First-principles data

clean θ-TaN(0001) (Ta-terminated), ordered monolayer of the thiol C8H18S (R-SH → RS* + ½ H2, R = octyl), 3.84 molecules per nm², 2 per cell
functional: rev-vdW-DF2
remark: this kind of calculation missed its lab check
monolayer thickness (from the uncoated surface's top atom to the molecules', not counting H): 8.7 Å

unmodified tantalum (110), ordered monolayer of the phosphonic acid C2H7O3P (R-PO(OH)2 → RPO3H* + ½ H2, R = ethyl), 5.21 molecules per nm², 2 per cell
functional: rev-vdW-DF2
remark: this kind of calculation missed its lab check
monolayer thickness (from the uncoated surface's top atom to the molecules', not counting H): 5.5 Å

bare rutile SnO2(110), ordered monolayer of the phosphonic acid C10H6F17O3P (R-PO(OH)2 → RPO3H* + H*, R = 1H,1H,2H,2H-perfluorodecyl, H* on a surface anion), 1.86 molecules per nm², 2 per cell
functional: rev-vdW-DF2
remark: this kind of calculation missed its lab check; sensitive to the slab's thickness; protons moved, so the layer isn't quite the equation's product
monolayer thickness (from the uncoated surface's top atom to the molecules', not counting H): 9.2 Å

clean rutile TiO2(110), ordered monolayer of the carboxylic acid C5H10O2 (R-COOH → RCOO* + H*, R = butyl, H* on a surface anion), 3.49 molecules per nm², 2 per cell
functional: rev-vdW-DF2
remark: this kind of calculation missed its lab check; sensitive to the slab's thickness; protons moved, so the layer isn't quite the equation's product
monolayer thickness (from the uncoated surface's top atom to the molecules', not counting H): 4.4 Å

unmodified nickel (111), ordered monolayer of the sulfonic acid C4H10O3S (R-SO3H → RSO3* + ½ H2, R = butyl), 3.21 molecules per nm², 1 per cell
functional: rev-vdW-DF2
remark: this kind of calculation missed its lab check
monolayer thickness (from the uncoated surface's top atom to the molecules', not counting H): 6.1 Å

HfO2(001) (monoclinic), hydroxylated, 7.6 bridging OH·nm⁻², ordered monolayer of the silanetriol C4H12O3Si (O-H* + R-Si(OH)3 → O-Si(OH)2R* + H2O, R = butyl), 3.79 molecules per nm², 1 per cell
functional: rev-vdW-DF2
remark: this kind of calculation missed its lab check; the silanes aren't cross-linked
monolayer thickness (from the uncoated surface's top atom to the molecules', not counting H): 5.4 Å

bare Rh(111), ordered monolayer of the phosphonic acid C2H7O3P (R-PO(OH)2 → RPO3H* + ½ H2, R = ethyl), 4.6 molecules per nm², 2 per cell
functional: rev-vdW-DF2
remark: this kind of calculation missed its lab check
monolayer thickness (from the uncoated surface's top atom to the molecules', not counting H): 4.9 Å

diamond(111), with one H on each top C atom, ordered monolayer of the alkyne C14H26 (C-H* + R-C≡CH → C-CH=CHR*, R = dodecyl), 4.56 molecules per nm², 1 per cell
functional: rev-vdW-DF2
remark: this kind of calculation missed its lab check
monolayer thickness (from the uncoated surface's top atom to the molecules', not counting H): 14.8 Å

unmodified gold (111), ordered monolayer of the phosphonic acid C2H7O3P (R-PO(OH)2 → RPO3H* + ½ H2, R = ethyl), 4.58 molecules per nm², 1 per cell
functional: rev-vdW-DF2
remark: this kind of calculation missed its lab check; without the herringbone reconstruction
monolayer thickness (from the uncoated surface's top atom to the molecules', not counting H): 5.2 Å

bare tetragonal SrTiO3(001), TiO2-ended, ordered monolayer of the alcohol C10H5F17O (R-OH → RO* + H*, R = 1H,1H,2H,2H-perfluorodecyl, H* on a surface anion), 1.65 molecules per nm², 1 per cell
functional: rev-vdW-DF2
remark: this kind of calculation missed its lab check
monolayer thickness (from the uncoated surface's top atom to the molecules', not counting H): 8.3 Å

unmodified cobalt (0001), ordered monolayer of the phosphonic acid C11H26NO3P (R-PO(OH)2 → RPO3H* + ½ H2, R = 11-aminoundecyl), 4.76 molecules per nm², 1 per cell
functional: rev-vdW-DF2
remark: this kind of calculation missed its lab check
monolayer thickness (from the uncoated surface's top atom to the molecules', not counting H): 17.3 Å

unmodified platinum (111), ordered monolayer of the phosphonic acid C12H27O3P (R-PO(OH)2 → RPO3* + H2, R = dodecyl), 3.75 molecules per nm², 1 per cell
functional: rev-vdW-DF2
remark: this kind of calculation missed its lab check
monolayer thickness (from the uncoated surface's top atom to the molecules', not counting H): 13.5 Å

bare Al(111), ordered monolayer of the phosphonic acid C6H6F9O3P (R-PO(OH)2 → RPO3H* + ½ H2, R = 1H,1H,2H,2H-perfluorohexyl), 3.63 molecules per nm², 1 per cell
functional: rev-vdW-DF2
remark: this kind of calculation missed its lab check
monolayer thickness (from the uncoated surface's top atom to the molecules', not counting H): 10.5 Å